Ba1 Co2 O8 V2 (I4_1/acd); r²SCAN+U shifted to the HSE06 gap; zero-frequency electronic refractive index: 2.14; ε_∞: 4.58; index of refraction n for 589 nm light: 2.22; long-wavelength Δn: 0.022; Δn(589 nm): 0.019; Abbe number: 19
Ca3 Na2 Np1 O6 (C2/m); r²SCAN shifted to the HSE06 gap; zero-frequency electronic refractive index: 1.81; ε_∞: 3.29; index of refraction n for 589 nm light: 1.84; long-wavelength Δn: 0.044; Δn(589 nm): 0.049; Abbe number: 41